Calculated properties

Zn2Ge2P3Sb [C2] by DFT-HSE06 -> shortest distance from Sb to its first shell of neighbours 2.585 Å, longest distance from Sb to its first shell of neighbours 2.602 Å